DFT results

Formula	Space group	Functional	Result
tetragonal Ba2Ca2Zn	I4/mmm	DFT (r2SCAN)	zz component of the Ba electric-field-gradient tensor in its principal axis system 0.16 ×10²¹ V/m²; barium electric field gradient (EFG) asymmetry parameter 0.00; Ba quadrupolar coupling magnitude 0.910 MHz; highest nuclear quadrupole resonance frequency of barium 0.455 MHz; zz component of the Ca electric-field-gradient tensor in its principal axis system -0.20 ×10²¹ V/m²; calcium electric field gradient (EFG) asymmetry parameter 0.00
monoclinic Tl2HgTeSe	P21/m	r2SCAN+rVV10	zz component of the Hg electric-field-gradient tensor in its principal axis system 19.9 ×10²¹ V/m²; mercury electric field gradient (EFG) asymmetry parameter 0.38; Hg quadrupolar coupling magnitude 186 MHz; highest nuclear quadrupole resonance frequency of mercury 95.4 MHz